Simulation summary

Formula, Space group, Case, Theory, Remark, Result
TaNi2Al, Fm-3m, -, GGA-PBEsol, -, incompressibility 210 GPa
PbGa2S2Se2, Cccm, -, HSE12, -, theoretical minimum direct band gap 3.364 eV; m_h* (harmonic average over directions) 0.530 m_0; shear modulus (VRH average) 20.85 GPa; Young's modulus E in the Hill approximation 53.02 GPa; ν (Hill average) 0.271; v_L (polycrystal) 3.516 km/s
K6Au2SeS3, R3, -, r2SCAN meta-GGA, -, volumetric mass density 3.433 g/cc; average nearest-neighbor distance 2.775 angstrom; a-axis length 8.697 angstrom; lattice constant c 17.80 angstrom; mean shortest distance from Se to any other atom 2.427 angstrom; mean shortest distance from S to any other atom 2.319 angstrom
Mg2Sc2MoWO8, C2/m, [010] axis strained uniaxially by +1.5%, HSE06 hybrid DFT, not the ground state, frequency of the lowest Γ-point optical mode (negative values denote imaginary frequencies) -215.0 cm^-1
LuGa4AlP6, P3m1, -, HISS, without LO-TO splitting, top zone-centre optical mode 471 cm^-1
Cs3RbTe2, P-4m2, "(001) biaxial strain, ε = -1.5%", r2SCAN+D3(BJ), without LO-TO splitting, top zone-centre optical mode 85 cm^-1
Bi2OS2, P4/nmm, "(110) biaxial strain, ε = -3%", HSE06+D3, -, volume 20.5 Å³/atom
Ta4Re, R-3m, -, HSE06 hybrid DFT, -, volume 17.2 Å³/atom
GaAlP2, P-4m2, +3% uniaxial strain along [100], PBEsol+D3(BJ), -, strain-induced change in total energy 6.845 meV atom⁻¹; uniaxial stress σ (positive in tension) 3.642 GPa
Cd4SSeTe2, P-42m, -, Stillinger-Weber (force field), -, C44 30.50 GPa; ν (Hill average) 0.276; v_L (polycrystal) 3.812 km/s; polycrystalline transverse sound velocity 2.120 km/s; θ_D^el 226.4 K
Sc2N, R-3m, -, GGA-PBEsol, -, frequency of the lowest Γ-point optical mode (negative values denote imaginary frequencies) 51.61 cm^-1; basal-plane ρ_e-ph at 300 K 27.57 μΩ-cm; phonon-limited resistivity along the c axis at 300 K 107.7 μΩ-cm; electron-phonon coupling strength λ 0.303; electron mean free path λ (300 K) 4.282 nm
ScTlS2, R-3m, -, vdW-DF3-opt1, without LO-TO splitting, top zone-centre optical mode 310 cm^-1